Computed values

According to RPBE on r2SCAN geometries, an Re atom inserted into amorphous Ti47N33O20 (largest-void insertion with ionic relaxation, mean of the per-site values) (remark: the same calculation in r2SCAN missed its lab check; a learned potential made the glass; a lower path may be missing; other atoms move most in some hops; single hops understate the barrier to diffusion) has a lowest hopping barrier (single jump) of 1.99 eV and a solution energy at the saddle point of the lowest-barrier hop, relative to bulk Re of 4.31 eV.
At the r2SCAN meta-GGA level, an In atom inserted into amorphous WSi2 (largest-void insertion with ionic relaxation, mean of the per-site values) (remark: this method missed its lab check; a learned potential made the glass; single hops understate the barrier to diffusion) shows a lowest hopping barrier (single jump) of 1.17 eV and a solution energy at the saddle point of the lowest-barrier hop, relative to bulk In of 2.42 eV.
At the PBEsol on r2SCAN geometries level, an Hf atom inserted into amorphous W4N (largest-void insertion with ionic relaxation, mean of the per-site values) (remark: the same calculation in r2SCAN missed its lab check; a learned potential made the glass; the glass settled further at some sites; single hops understate the barrier to diffusion) shows a lowest hopping barrier (single jump) of 3.20 eV and a solution energy at the saddle point of the lowest-barrier hop, relative to bulk Hf of 2.90 eV.
According to RPBE on r2SCAN geometries, an extra Pd atom in amorphous Ru37Ta37N26 (relaxed from the largest voids, mean over sites) (remark: the same calculation in r2SCAN missed its lab check; a learned potential made the glass; single hops understate the barrier to diffusion) has a lowest hopping barrier (single jump) of 1.58 eV and a solution energy at the saddle point of the lowest-barrier hop, relative to bulk Pd of 2.39 eV.